CuMg$_{2}$N$_{2}$(001) surface (space group I4/mmm) was studied in r2SCAN+rVV10, where its electron work function equals 3.7 eV.
Within DFT-r2SCAN, the (100) surface of Ga2SnO4 (space group Ama2) is found to have an E$_{vac}$ − E$_{VBM}$ of 6.7 eV.
Mn$_{5}$Ge$_{3}$B (space group P6$_{3}$/mcm) was studied in DFT-r2SCAN, where its computed energy gap equals 0.0 eV.
Y$_{2}$MgGeO$_{6}$ (space group P2$_{1}$/c) was studied in DFT-r2SCAN, where its modulus of rigidity (G) equals 100 GPa and its Young's modulus (Y) equals 254 GPa.